Calculated properties

- amorphous Al2O3 with 7.2 OH per nm², reaction C8H17S* + H* → OctSH at a full inhibitor layer of 1-octanethiol (bound by OctSH + OH* → C8H17S* + H2O; 4.5 per nm²), 1.11 nm² cell: transition-state theory on optB88-vdW//r²SCAN+rVV10 (remark: r2SCAN+rVV10 missed its lab check on layers' densities and losses; one patch of a glass that a learned potential made; the slab has a lower form) Arrhenius activation energy of desorption of the gaseous product (250 °C) 1.49 eV, log10 of the rate constant of desorption of the gaseous product in s⁻¹ (250 °C) 6.1
- amorphous SiO2 with 4.1 OH per nm², carrying the product of O-H* + RuCp2 → O-Ru(C5H5)* + CpH, reaction Ru(C5H5)* + H2 → RuH* + CpH, A = 1.45 nm², P = 10 Pa: transition-state theory on rev-vdW-DF2//r²SCAN+rVV10 (remark: not checked against measurements; one patch of a glass that a learned potential made; the precursor's own reaction is doubtful; the slab has a lower form) Arrhenius activation energy of desorption of the gaseous product (250 °C) 3.91 eV, log10 of the rate constant of desorption of the gaseous product in s⁻¹ (250 °C) -19.0
- β-Si3N4(0001) (surface coverage per nm²: 6.0 Cl, 6.0 NH), reaction Cl* + aniline → NHPh* + HCl, A = 1.50 nm², P = 10 Pa: transition-state theory on rev-vdW-DF2//r²SCAN+rVV10 (remark: not checked against measurements) Arrhenius activation energy of desorption of the gaseous product (250 °C) 0.20 eV, log10 of the rate constant of desorption of the gaseous product in s⁻¹ (250 °C) 12.4
- amorphous Ta2O5 with 4.7 OH/nm², reaction O-H* + Hf(OiPr)4 → O-Hf(OiPr)3* + iPrOH (Hf(OiPr)4 = tetraisopropoxohafnium), A = 1.27 nm², P = 10 Pa: transition-state theory on ωB97M-V//r²SCAN+rVV10 (remark: not checked against measurements; an upper limit; one patch of a glass that a learned potential made; the path is probably at a poor site; the slab has a lower form) Arrhenius activation energy of desorption of the gaseous product (250 °C) 0.53 eV, log10 of the rate constant of desorption of the gaseous product in s⁻¹ (250 °C) 11.9
- amorphous HfO2 with 6.7 OH per nm², reaction O-H* + Ru(EtCp)2 → O-Ru(EtCp)* + EtCpH (Ru(EtCp)2 = bis(ethylcyclopentadienyl)ruthenium) at a full inhibitor layer of trimethoxy(propyl)silane (bound by Si(nPr)(OMe)3 + H* → SiC5H13O2* + CH4O; 2.5 per nm²), less one molecule per cell,, 1.19 nm² cell, gas at 10 Pa: transition-state theory on optB88-vdW//r²SCAN+rVV10 (remark: not checked against measurements; a surface atom is drawn up, over an unknown barrier; one patch of a glass that a learned potential made; the separated products may be too high; with estimated vibrations) Arrhenius activation energy of desorption of the gaseous product (250 °C) 1.35 eV, log10 of the rate constant of desorption of the gaseous product in s⁻¹ (250 °C) 5.7
- amorphous WO3 with 4.1 OH per nm² (a model of tungsten's native oxide), carrying the product of O-H* + MoO2Cl2 → O-MoO2Cl* + HCl, reaction MoO2Cl* + H2 → MoHO2* + HCl, A = 1.46 nm², P = 10 Pa: transition-state theory on rev-vdW-DF2//r²SCAN+rVV10 (remark: not checked against measurements; one patch of a glass that a learned potential made; the precursor's own reaction is doubtful) Arrhenius activation energy of desorption of the gaseous product (250 °C) 0.18 eV, log10 of the rate constant of desorption of the gaseous product in s⁻¹ (250 °C) 12.8
- amorphous Si2N2O with 1.7 NH2, 3.4 OH and 3.4 NH per nm², reaction O-H* + HfCl4 → O-HfCl3* + HCl, 1.18 nm² cell, gas at 10 Pa: transition-state theory on r²SCAN+rVV10 (remark: not checked against measurements; its edge-sharing tetrahedra may be unusually reactive; one patch of a glass that a learned potential made; the adsorbed by-product has given its proton to another atom; the slab has a lower form) Arrhenius activation energy of desorption of the gaseous product (250 °C) 0.61 eV, log10 of the prefactor of desorption of the gaseous product in s⁻¹ (250 °C) 16.2, log10 of the rate constant of desorption of the gaseous product in s⁻¹ (250 °C) 10.3
- amorphous TiO2 with 4.1 OH/nm², reaction O-H* + HfI4 → O-HfI3* + HI, A = 1.46 nm², P = 10 Pa: transition-state theory on r²SCAN+rVV10 (remark: not checked against measurements; one patch of a glass that a learned potential made) Arrhenius activation energy of desorption of the gaseous product (250 °C) 0.44 eV, log10 of the prefactor of desorption of the gaseous product in s⁻¹ (250 °C) 15.3, log10 of the rate constant of desorption of the gaseous product in s⁻¹ (250 °C) 11.0